Computed values

## zirconium nitride ZrN in No. 225, compressive loading in the [110] direction, uniaxial stress state
r2SCAN results
remark: past the first instability in r2SCAN
minimum phonon frequency over q-points commensurate with a small supercell at a compressive strain of 22% (excluding acoustic modes at Γ, imaginary given as negative): 3.99 THz
minimum phonon frequency over q-points commensurate with a small supercell at a compressive strain of 30% (excluding acoustic modes at Γ, imaginary given as negative): -4.20 THz

## the reaction TiCpCl3* → TiCpCl2* + Cl* on Si-terminated C54-TiSi2(111) precovered with 7.3 CH3 per nm², 1.36 nm² cell
harmonic transition-state theory on optB88-vdW//rev-vdW-DF2 results
remark: the same calculation in rev-vdW-DF2 missed its lab check on clean surfaces' barriers; the surface itself rearranges; the layer rearranges into a lower form than its reference; the barrier may be too high, as the path starts above the reactants' lowest state; counts from the reactant's rearranged layer; the top may be too high, as its layer is in a higher form than the reactant's; may include a further rebuilding of the surface; may be too fast, as any rise to the separated fragments isn't counted
log10 of the forward rate coefficient in s⁻¹ at 200 °C: -0.5
log10 of the forward rate coefficient in s⁻¹ at 300 °C: 1.7
log10 of the forward rate coefficient in s⁻¹ at 400 °C: 3.3